{"compound": "amorphous InGaZnO₄ quenched at 270 K/ps", "system": "Zn atom (bonded to 4 O; 3.87 Å from the defect) at an O vacancy (charge 0; the missing O was bonded to 1 In and 2 Zn; nearest metals Zn at 1.7 Å, Zn at 1.7 Å, In at 2.5 Å, Ga at 3.6 Å and Zn at 3.6 Å)", "method": "HSE06 on r2SCAN geometries", "remark": "such values missed their lab check; a learned potential made the glass", "quadrupole coupling C_Q of ⁶⁷Zn [MHz]": 28.5}